Computed values

Calculations on S-for-Ru substitution at the Σ7 (321)[-111] STGB of CsCl-type RuAl (on a Ru site at a distance of 1.1 Å from the grain boundary plane, 1 solute atom per 1.00 nm² of boundary) with r2SCAN (remark: not checked against measurements; the solute relaxes over 1 Å off that site) yield a segregation energy from a substitutional site in bulk RuAl (negative if bound) of -1.31 eV.

With LDA on r²SCAN+rVV10 geometries, we obtain for a shorted capacitor of wurtzite Al0.67Sc0.33N (0001) between Al(111) electrodes (8 cation planes thick, ordered alloy with zigzag chains of the rarer cation, fcc Al strained to fit the film, abrupt single-domain model, with 1/3 N removed and 1/3 O added for each outermost cation at its top interface, polarized away from the top interface) (remark: the same calculation in HSE06 missed its lab check) an electron barrier (interface that the polarization points away from) of 0.56 eV, an electron barrier (interface that the polarization points toward) of 0.79 eV, a hole barrier (interface that the polarization points away from) of 2.23 eV and a hole barrier (interface that the polarization points toward) of 2.01 eV.

With ωB97X-D3(BJ), we obtain for gaseous Mo(C4H6)⁺ (quartet, cation of: (butadiene)molybdenum) a zero-point energy of 2.390 eV.

Calculations on a free-standing (001) film of 6 cation layers cut from monoclinic (P21/c) Hf0.5Zr0.5O2 (Hf and Zr in alternate planes, with 3 H2O taken up on each face per 27 Å² cell) with HSE06 on r²SCAN+rVV10 geometries (remark: not checked against measurements) yield an energy relative to the bulk monoclinic (P21/c) phase and free H2O at 0 K of -65.4 meV per cation and an energy of the crystal that it was cut from relative to the bulk monoclinic (P21/c) phase of 0.1 meV per cation.

With r²SCAN ΔSCF on r²SCAN+rVV10 geometries, we obtain for a surface Al atom (bonded to 3 O, and to I of the adsorbate; 0.8 Å above the adsorbate-free surface's top heavy atom; one of 3 alike) beside reacted SiI4 (split into I3Si (on Al and O) and I (on Al)) on clean α-Al2O3(0001) surface (at a coverage of 0.73/nm²) (remark: its lab check passed, but had no case like this; its calibration, in a metal, may not carry over; other products may be lower) a core-level Al 2p3/2 binding energy (from the vacuum level of the adsorbate-free surface, calibrated to one measured line) of 78.84 eV.

Calculations on an extra Co atom in porous OSG (SiCOH) with CH3:Si = 2:3 (net charge +1, mean of the cells) with r²SCAN+rVV10 on r²SCAN geometries (remark: not checked against measurements; the glass is a bond-switching model; a saddle is unconfirmed; a lower path may be missing) yield a barrier to migrate 10 Å from its lowest site of 0.90 eV.

Calculations on the Nb solute–vacancy exchange jump into a neighboring Cu site of copper (Cu) (space group No. 225) (jump distance 2.53 Å, fractional displacement (0, 0.5, 0.5)) with PBEsol (remark: not checked against measurements; may depend on the cell's size) yield an energy barrier of 0.39 eV.

Calculations on the gas-phase ion-pair formation e⁻ + CrOF4 → CrF4⁻ + O⁺ + e⁻ with r²SCAN-D4//ωB97X-D3(BJ) (remark: not checked against measurements) yield a thermochemical threshold energy at 0 K of 13.61 eV.

With RPBE + harmonic transition-state theory on rescaled r²SCAN geometries and vibrations, we obtain for C migration by the interstitial mechanism in IrSi (space group Pnma) (in the slowest direction, along [010]) (remark: not checked against measurements) a log10 of the diffusivity in m²/s (100 °C) of -25.7, a log10 of the diffusivity in m²/s (400 °C) of -17.0, a log10 of the diffusivity in m²/s (800 °C) of -13.0, an activation energy of diffusion (Arrhenius slope at 400 °C) of 1.44 eV and a log10 of the diffusion prefactor D0 in m²/s (400 °C) of -6.2.

With HSE06, we obtain for Al on Si's site in β-Si3N4 (space group P63/m) (net spin 1 μB at charge 0 and 0 μB at charge -1) (remark: from an extrapolated curve; such barriers missed their lab check, and real ones can be far lower) a classical capture barrier from the configuration-coordinate curves (hole capture at charge -1) of 0.01 eV and a Marcus capture barrier (hole capture at charge -1) of 0.01 eV.

Calculations on Ni(CH2CHCH2)* on Si-terminated NiSi2(111) with r²SCAN+rVV10//rev-vdW-DF2 (remark: the same calculation in rev-vdW-DF2 missed its lab check) yield a formation energy (against Ni(s), CH4(g) and H2(g)) of 1.83 eV.

Calculations on a neutral Co atom interacting with a neutral Os atom in vacuum (lowest state found, referenced to the free atoms) with scalar-relativistic MP2 (remark: not checked against measurements; lacks spin-orbit coupling, which matters here; less sure, as one determinant describes the pair poorly; far from CCSD(T), as second order isn't enough) yield an interaction energy (1.6 Å apart) of 0.837 eV.